Computed values

A Ga atom (bonded to 4 O at 1.82 to 1.90 Å) in amorphous Ga-Zn-O with Ga:Zn = 1:5 (quenched structure 5, no defects) was studied in HSE06 on r2SCAN geometries (remark: such values missed their lab check; a learned potential made the glass), where its C_Q (e²qQ/h) of ⁷¹Ga equals 12.6 MHz. the wet-etch step in which aqueous HF$_{2}$⁻ cleaves SiH$_{3}$-Br at the Si-Br bond (associative pathway, 3 additional explicit waters, etchant concentration 1 mol/L) was studied in ωB97M-V/SMD//B3LYP-D4 (remark: this method missed its lab check; rough, as its top isn't a saddle), where its gas-phase electronic energy component of the Gibbs free energy of activation at 25 °C equals -57.2 kJ mol⁻¹, its contribution of implicit solvation to the free energy of activation at 25 °C equals 39.5 kJ mol⁻¹ and its zero-point energy contribution to the Gibbs free energy of activation at 25 °C equals 2.2 kJ mol⁻¹. The complex formed by Si-site Al and Zr-site Y in zircon-type ZrSiO$_{4}$ (charge -1, spin 1/2, about Cs symmetry, nucleus: Al with 4 O at 1.70 to 1.80 Å, part of the defect, 1.8 Å from the atom with the most spin) was studied in PBEsol on HSE06 geometries (remark: the isotropic part lacks core polarization), where its ²⁷Al Fermi contact coupling A$_{iso}$ equals -20.3 MHz and its axial part b of the aluminum-27 hyperfine interaction (A∥ = A$_{iso}$ + 2b) equals 0.90 MHz. An O atom (bonded to 3 In at 2.07 to 2.08 Å) in amorphous In-Ga-Zn oxide (In:Ga:Zn = 5:1:6) (defect-free, quenched sample 5) was studied in r²SCAN (remark: such values missed their lab check; a learned potential made the glass), where its C_Q(¹⁷O) equals 4.76 MHz and its EFG tensor asymmetry equals 0.28. Within r²SCAN, S bound to the Ni vacancy in dinickel silicide (space group Pnma, no. 62) (energetically most favorable Ni site, S adjacent to 8 Ni, one Si atom leaving its site to form the antisite Si_Ni) is found to have a smallest ħω of the three localized S modes in a rigid host lattice of 33 meV, an energy quantum of the second-highest of the three localised sulfur vibrations with the host held fixed of 33 meV and a highest of the three localised-mode energies of sulfur (frozen host) of 45 meV. Within HSE, Pd on Mg's site in MgO (space group Fm-3m) (charge -1, spin 1/2, about D4h symmetry, nucleus: O with 5 Mg at 1.92 to 2.08 Å and 1 Pd at 2.38 Å, 2.38 Å from the atom with the most spin, mean of 2 alike) is found to have a smallest-magnitude principal value of the ¹⁷O hyperfine tensor of 7.64 MHz, a ¹⁷O A-tensor eigenvalue of intermediate magnitude of 7.64 MHz, a ¹⁷O HFC principal value A$_{ii}$ (greatest in magnitude) of 7.76 MHz and an A$_{iso}$^core(¹⁷O) of -0.65 MHz. Within r2SCAN on HSE06 geometries, the complex formed by Ti-site Al and O-site N in anatase (titania) (charge +1, spin 1/2, about Cs symmetry, nucleus: N with 1 O at 1.33 Å, 1 Al at 1.88 Å and 1 Ti at 1.95 Å, part of the defect and with the most spin) is found to have a C$_{Q}$(¹⁴N) of -5.07 MHz and a Voronoi atomic spin population ρ of 0.630 electrons. Within PBEsol on HSE06 geometries, the complex formed by Ga at a substitutional site and a Mn interstitial defect in silicon (charge 0, spin 2, about Cs symmetry, nucleus: Mn with 9 Si at 2.45 to 2.80 Å and 1 Ga at 2.49 Å, part of the defect and with the most spin) is found to have a Voronoi atomic spin population ρ of 3.168 electrons.